Calculated properties

Formula	Space group	Theory	Result
FeNiRh	I4mm	r2SCAN meta-GGA	unscreened Drude plasma energy 5.24 eV; minimum Drude plasma frequency over polarization directions 5.13 eV; Q_LSP (−ε′/ε″) at 633 nm 0.22; total solar absorptance of an opaque surface 36 %; visible light transmission (VLT) through a 10 nm film 16 %; width of the energy range where the principal components of Re ε differ in sign 0.00 eV
SrNi₂Si	Pmmn	r2SCAN meta-GGA	unscreened Drude plasma energy 4.05 eV; minimum Drude plasma frequency over polarization directions 1.08 eV; energy of the lowest plasmon mode 13.28 eV; Q_LSP (−ε′/ε″) at 633 nm 0.11; total solar absorptance of an opaque surface 44 %; visible light transmission (VLT) through a 10 nm film 32 %
Fe3AgN	Pm-3m	r2SCAN meta-GGA	unscreened Drude plasma energy 3.25 eV; total solar absorptance of an opaque surface 48 %; visible light transmission (VLT) through a 10 nm film 29 %; interband ε_2 averaged over 800–2500 nm 26
BaPdSn2	R-3m	r2SCAN meta-GGA	unscreened Drude plasma energy 3.97 eV; minimum Drude plasma frequency over polarization directions 2.78 eV; energy of the lowest plasmon mode 11.21 eV; total solar absorptance of an opaque surface 53 %; visible light transmission (VLT) through a 10 nm film 40 %; width of the energy range where the principal components of Re ε differ in sign 0.00 eV
Pt₃AuZn₂	P4/mmm	r2SCAN meta-GGA	unscreened Drude plasma energy 7.29 eV; minimum Drude plasma frequency over polarization directions 7.22 eV; Q_LSP (−ε′/ε″) at 633 nm 0.36; total solar absorptance of an opaque surface 32 %; visible light transmission (VLT) through a 10 nm film 25 %; width of the energy range where the principal components of Re ε differ in sign 0.00 eV
Ni₄IrZn₃	Pmma	r2SCAN meta-GGA	unscreened Drude plasma energy 2.54 eV; minimum Drude plasma frequency over polarization directions 1.87 eV; energy of the lowest plasmon mode 13.18 eV; Q_LSP (−ε′/ε″) at 633 nm 0.50; total solar absorptance of an opaque surface 34 %; visible light transmission (VLT) through a 10 nm film 22 %
Ta₆VAl	Pm-3	r2SCAN meta-GGA	unscreened Drude plasma energy 3.26 eV; energy of the lowest plasmon mode 20.79 eV; Q_LSP (−ε′/ε″) at 633 nm 0.17; total solar absorptance of an opaque surface 35 %; visible light transmission (VLT) through a 10 nm film 17 %; interband ε_2 averaged over 800–2500 nm 60
Y₈BTe₃Se₃	R-3m	r²SCAN+rVV10	unscreened Drude plasma energy 2.33 eV; minimum Drude plasma frequency over polarization directions 1.78 eV; energy of the lowest plasmon mode 15.66 eV; Q_LSP (−ε′/ε″) at 633 nm 0.05; total solar absorptance of an opaque surface 58 %; visible light transmission (VLT) through a 10 nm film 54 %
AmO₂	Fm-3m	r2SCAN meta-GGA	unscreened Drude plasma energy 3.10 eV; energy of the lowest plasmon mode 5.96 eV; total solar absorptance of an opaque surface 68 %; visible light transmission (VLT) through a 10 nm film 88 %; interband ε_2 averaged over 800–2500 nm 6.2
LaPd₆Au₅	Immm	r2SCAN meta-GGA	unscreened Drude plasma energy 3.93 eV; minimum Drude plasma frequency over polarization directions 3.47 eV; Q_LSP (−ε′/ε″) at 633 nm 0.12; total solar absorptance of an opaque surface 42 %; visible light transmission (VLT) through a 10 nm film 25 %; width of the energy range where the principal components of Re ε differ in sign 0.00 eV
YTiAs2	R-3m	r2SCAN meta-GGA	unscreened Drude plasma energy 2.52 eV; minimum Drude plasma frequency over polarization directions 2.37 eV; energy of the lowest plasmon mode 17.45 eV; total solar absorptance of an opaque surface 55 %; visible light transmission (VLT) through a 10 nm film 31 %; width of the energy range where the principal components of Re ε differ in sign 0.00 eV
NbPd₂Cu	I4/mmm	r2SCAN meta-GGA	unscreened Drude plasma energy 3.28 eV; minimum Drude plasma frequency over polarization directions 2.75 eV; energy of the lowest plasmon mode 21.77 eV; total solar absorptance of an opaque surface 45 %; visible light transmission (VLT) through a 10 nm film 17 %; width of the energy range where the principal components of Re ε differ in sign 0.00 eV